Q: What does WC give for BaPbSe2 (space group P4/mmm)?
A: The E_f is -1.4 eV per atom.

Q: What does HSE06 give for BaGeF (space group R-3m) (remark: doubtful: it includes the strain energy of another functional's geometry)?
A: The E_f is -2.3 eV per atom.

Q: What does PBEsol give for Pb3CdSeTe3 (space group Amm2)?
A: The E_f is -0.4 eV per atom.

Task: estimate the SCAN result for SrCr2C2 (space group I4/mmm) (remark: doubtful: it includes the strain energy of another functional's geometry).
Answer: E_f 0.0 eV per atom

Q: What does PBEsol give for CsRbO (space group F-43m)?
A: The E_f is -1.0 eV per atom.

Task: estimate the PET-OMat-S (machine-learned potential) result for In5NAs4 (space group Imm2).
Answer: E_f -0.1 eV per atom

Task: estimate the WC result for Ti2TaSi6 (space group C222).
Answer: E_f -0.6 eV per atom

Q: What does AM05 give for AuAg4Sn (space group C2/m)?
A: The E_f is 0.0 eV per atom.

Q: What does SCAN give for MgYNO (space group Pmc2_1) (remark: doubtful: it includes the strain energy of another functional's geometry)?
A: The E_f is -2.4 eV per atom.

Task: estimate the r²SCAN result for ordered In0.75Al0.25P0.75As0.25 (space group Amm2).
Answer: E_f -0.4 eV per atom

Task: estimate the PBEsol result for SnGe5S2Te4 (space group Cm).
Answer: E_f -0.2 eV per atom

Q: What does LDA give for Cu2HgSiSeTe3 (space group Cm) (remark: doubtful: it includes the strain energy of another functional's geometry)?
A: The E_f is -0.1 eV per atom.

Task: estimate the r2SCAN+rVV10 result for ReWSe2Te2 (space group P3m1).
Answer: E_f -0.1 eV per atom

Task: estimate the PET-OMat-S (machine-learned potential) result for WAl3 (space group P4/mmm).
Answer: E_f 0.1 eV per atom

Q: What does PBEsol give for Sc5Co4Cu (space group P4/mmm)?
A: The E_f is -0.3 eV per atom.

Q: What does TM give for PdIn2 (space group Fm-3m)?
A: The E_f is -0.4 eV per atom.

Q: What does HSE06 give for IrSn2 (space group Fm-3m)?
A: The E_f is -0.4 eV per atom.

Q: What does rVV10 give for sodium carbodiimide (space group C2/m) (remark: doubtful: it includes the strain energy of another functional's geometry)?
A: The E_f is -0.6 eV per atom.

Task: estimate the LDA result for A15 Cr3Pt (remark: doubtful: it includes the strain energy of another functional's geometry).
Answer: E_f 0.0 eV per atom

Task: estimate the r²SCAN result for Ti3Mo2 (space group R-3m).
Answer: E_f -0.1 eV per atom

Q: What does r²SCAN give for Mo2Ru3Cu2Rh (space group Amm2)?
A: The E_f is 0.0 eV per atom.

Task: estimate the LDA result for ScSnIO6 (space group P312) (remark: doubtful: it includes the strain energy of another functional's geometry).
Answer: E_f -1.7 eV per atom

Task: estimate the r2SCAN+SOC result for KAgBiCl6 (space group C2).
Answer: E_f -1.1 eV per atom

Task: estimate the WC result for TaRhPtCu (space group F-43m).
Answer: E_f -0.4 eV per atom